an YbAu₂(110) slab (I4/mmm, #139) (12.9 Å thick layer) was studied in r2SCAN, where its distance between the film's outermost nuclei equals 10.59 Å.

a BaMgBiH(112̄0) slab (P3m1, #156) (9.6 Å thick layer) was studied in HSE06, where its distance between the film's outermost nuclei equals 9.436 Å and its shortest distance between two atoms equals 1.799 Å.